First-principles data

formula  case  functional  remark  result
(001)-oriented monoclinic HfO2 with an aminated surface of 3.8 NH2 bridges and 3.8 OH bridges per nm²  MoCl5 adsorbed, 1.06 nm² supercell  r2SCAN+rVV10  the adsorbed molecule has a nearly broken bond; the slab has a lower form  shortest distance from the molecule's Mo to the surface's O 1.94 Å; shortest distance from the molecule's Cl to the surface's Hf 2.65 Å; shortest distance from the molecule's Mo to the surface's N 2.30 Å; adsorption-induced elongation of the molecule's longest-stretched Mo-Cl bond 22 %; net Bader charge on the adsorbed molecule -0.40 e
bare W(110)  reaction WOCl4 → WOCl3* + Cl* at a full inhibitor layer of aniline (bound by aniline → C6H6N* + ½ H2; 2.7 per nm²), less one molecule per cell,, 1.48 nm² cell  r2SCAN+rVV10  not checked against measurements  adsorbed-product state energy with respect to the isolated reactants -5.17 eV
amorphous WO3 with 4.1 OH per nm² (a model of tungsten's native oxide)  reaction O-H* + MoCl5 → O-MoCl4* + HCl at a full inhibitor layer of acetic acid (bound by AcOH + OH* → C2H3O2* + H2O; 3.4 per nm²), 1.46 nm² cell, gas at 10 Pa  transition-state theory on r2SCAN+rVV10  not checked against measurements; a product has no bond to the surface, and might desorb; a surface atom is drawn up, over an unknown barrier; an unconfirmed saddle; may be too low, as electrons probably enter the slab's coarsely sampled conduction band; one patch of a glass that a learned potential made; with estimated vibrations  log10 of the backward rate constant (s⁻¹) at 400 °C 2.4
bare Cu(111)  reaction Ru(tmm)(CO)3 → Ru(tmm)(CO)2* + CO* (Ru(tmm)(CO)3 = tricarbonyl(trimethylenemethane)ruthenium) at a full inhibitor layer of (dimethylamino)dimethyl(octyl)silane (bound by SiMe2(nOct)(NMe2) → SiC12H28N* + ½ H2; 1.3 per nm²), 1.48 nm² cell  optB88-vdW//r2SCAN+rVV10  not checked against measurements; the inhibitors move aside, over an unknown barrier; the top may be a constrained point on the way into the layer  apparent activation energy relative to the separated reactants 0.34 eV; inhibitor-induced shift in transition-state energy (inhibited minus uninhibited surface, each at its best site) 0.38 eV
bare TiN(100)  reaction [C6H9]* + RuO4 → [C6H9]O2RuO2* at a full inhibitor layer of 1-hexyne (bound by BuCCH → C6H9* + ½ H2; 5.6 per nm²), less one molecule per cell,, 1.78 nm² cell, gas at 10 Pa  transition-state theory on optB88-vdW//r2SCAN+rVV10  not checked against measurements; an unconfirmed saddle; its electronic state is in doubt; other bonds change too; the adsorbed precursor is ionized, so this holds only at about one per cell; with estimated vibrations  log10 of the net rate per site in s⁻¹ at 150 °C, ignoring competing reactions 4.3; log10 of the net rate per site in s⁻¹ at 250 °C, ignoring competing reactions 4.3; log10 of the net rate per site in s⁻¹ at 350 °C, ignoring competing reactions 4.2
Ge(100)-(2×1), with one H on each dimer atom  reaction Si2H6 → SiH3* + SiH3*, 1.28 nm² cell, gas at 10 Pa  transition-state theory on r2SCAN+rVV10  this method missed its lab check on sticking probabilities; a lower path may exist; the product can fall back, so it assumes a further step that takes 1 s; with estimated vibrations  log10 of the net rate per site in s⁻¹ at 150 °C, ignoring competing reactions -24.9; log10 of the net rate per site in s⁻¹ at 250 °C, ignoring competing reactions -21.9; log10 of the net rate per site in s⁻¹ at 350 °C, ignoring competing reactions -20.2; log10 of the net rate per site in s⁻¹ at 450 °C, ignoring competing reactions -19.0
bare Co(0001)  reaction Hf(NMe2)4 → Hf(NMe2)3* + NMe2* (Hf(NMe2)4 = tetrakis(dimethylamido)hafnium) at a full inhibitor layer of butanal (bound by butanal → C4H7O* + ½ H2; 6.1 per nm²), less one molecule per cell,, 1.47 nm² cell, gas at 10 Pa  transition-state theory on optB88-vdW//r2SCAN+rVV10  not checked against measurements; a structure isn't fully relaxed; from a constrained structure, not a true saddle; the final products' energy is unknown; the reference layer relaxed to a lower form; with estimated vibrations  log10 of the net rate per site in s⁻¹ at 150 °C, ignoring competing reactions -42.2; log10 of the net rate per site in s⁻¹ at 250 °C, ignoring competing reactions -35.1; log10 of the net rate per site in s⁻¹ at 350 °C, ignoring competing reactions -30.3
hydroxylated monoclinic ZrO2(-111), with 4.5 bridging OH per nm²  reaction C2H5O* + H2O → EtOH + OH* at a full inhibitor layer of ethanol (bound by EtOH + OH* → C2H5O* + H2O; 4.5 per nm²), 1.33 nm² cell  HSE06-D3(BJ)//r2SCAN+rVV10  r2SCAN+rVV10 missed its lab check on layers' densities and losses; a lower path may exist  activation energy from the adsorbed state 0.84 eV; apparent activation energy relative to the separated reactants -0.34 eV
wurtzite-type CoO(0001) surface with a bridging OH coverage of 5.7 nm⁻² (model of the native oxide of Co)  MoO2Cl2 adsorbed on a full inhibitor layer of aniline (bound by aniline + OH* → C6H6N* + H2O; 3.6 per nm²), less one molecule per cell,, 1.40 nm² supercell  optB88-vdW//r2SCAN+rVV10  not checked against measurements; includes a rearrangement of the surface; this method nearly closes the oxide's gap  energy of molecular adsorption, with negative values meaning bound -2.19 eV
bare (110) face of molybdenum  reaction C2H5O* → C2H4O + H* at a full inhibitor layer of ethanol (bound by EtOH → C2H5O* + ½ H2; 5.9 per nm²), 1.54 nm² supercell  RPBE//r2SCAN+rVV10  r2SCAN+rVV10 missed its lab check on layers' densities and losses  largest Ea from a path minimum 0.84 eV; energy cost of desorbing the volatile by-product -0.11 eV
methylated amorphous SiO2 (a model of SiOCH), with 2.8 Si-CH3 and 1.4 OH per nm², carrying the product of O-H* + Ru(acac)2(CO)2 → O-Ru(acac)(CO)2* + Hacac  H2 adsorbed, 1.45 nm² cell, gas at 10 Pa  transition-state theory on rev-vdW-DF2//r2SCAN+rVV10  not checked against measurements; one patch of a glass that a learned potential made; the slab may have a lower form  lg θeq for molecular adsorption at 250 °C, with no reactions considered -7.4
bare (0001) face of ruthenium  bis(cyclopentadienyl)ruthenium adsorbed on a full inhibitor layer of ethanol (bound by EtOH → C2H5O* + ½ H2; 5.7 per nm²), 1.57 nm² supercell, gas pressure 10 Pa  transition-state theory on optB88-vdW//r2SCAN+rVV10  not checked against measurements; with estimated vibrations  lg θeq for molecular adsorption at 250 °C, with no reactions considered -6.9
a-Si3N4 with an areal density of 4.3 per nm² for NH2 and 4.3 per nm² for NH  reaction [C6H5O]* + Hf(NMe2)4 → NMe2* + [C6H5O]Hf(NMe2)3 (Hf(NMe2)4 = tetrakis(dimethylamido)hafnium) at a full inhibitor layer of phenol (bound by phenol → C6H5O* + H*; 1.7 per nm²), 1.16 nm² supercell  r2SCAN+rVV10  not checked against measurements; its edge-sharing tetrahedra may be unusually reactive; one patch of a glass that a learned potential made; the slab has a lower form  adsorbed-product state energy with respect to the isolated reactants -0.92 eV; overall reaction energy, separated reactants to separated products -0.10 eV
amorphous MoO3 with 4.1 OH per nm² (a model of molybdenum's native oxide)  reaction O-H* + HfCl4 → O-HfCl3* + HCl at a full inhibitor layer of pyridine (bound by pyridine → C5H4N* + H*; 2.0 per nm²), 1.46 nm² cell, gas at 10 Pa  transition-state theory on optB88-vdW//r2SCAN+rVV10  not checked against measurements; a structure isn't fully relaxed; one patch of a glass that a learned potential made; with estimated vibrations  log10(k_des/s⁻¹) of the gaseous product at 250 °C 12.9
AlN(0001), with NH2 on three in four of the top Al atoms and NH3 on the rest, carrying the product of N-H* + Mo(NMe2)4 → N-Mo(NMe2)3* + HNMe2  H2 adsorbed, 1.00 nm² supercell  transition-state theory on optB88-vdW//r2SCAN+rVV10  not checked against measurements; its electronic state is in doubt; the polar slab has an unscreened field; the precursor's own reaction is doubtful; the reference surface relaxed to a lower form  Arrhenius activation energy Ea,des for desorption of the intact molecule, T = 250 °C 0.04 eV; log10 of the molecular desorption rate constant in s⁻¹ at 150 °C 11.9; log10 of the molecular desorption rate constant in s⁻¹ at 250 °C 12.0; log10 of the molecular desorption rate constant in s⁻¹ at 350 °C 12.1; log10 of the molecular desorption rate constant in s⁻¹ at 450 °C 12.1
hydroxylated hexagonal La2O3(0001), with 10.0 OH per nm²  reaction O-H* + Ru(tmm)(CO)3 → O-Ru(CO)3(tmm·H)* (Ru(tmm)(CO)3 = tricarbonyl(trimethylenemethane)ruthenium), 1.20 nm² cell  ωB97M-V//r2SCAN+rVV10  r2SCAN+rVV10 missed its lab check on barriers; the saddle may be that of another motion; the slab has a lower form; the surface has many forms, and lower ones may exist  apparent activation energy relative to the separated reactants 0.47 eV
Cu2O(100) with 5.6 bridging OH per nm² (a model of copper's native oxide), carrying the product of Ru(cymene)(chd) → C16H21Ru* + H* (by C-H scission, and then H2O leaves to the gas, taking the surface's OH with it)  reaction Ru(cymene)(C6H7)* + H2 → Ru(C6H7)(H2)* + cymene (with the co-reactant's H-H bond parted), 1.43 nm² supercell, gas pressure 10 Pa  transition-state theory on HSE06-D3(BJ)//r2SCAN+rVV10  not checked against measurements; a lower path may exist; from a constrained structure, not a true saddle; the precursor's own reaction is doubtful; with estimated vibrations  log10 of the probability of reaction per gas-surface collision at 250 °C -17.1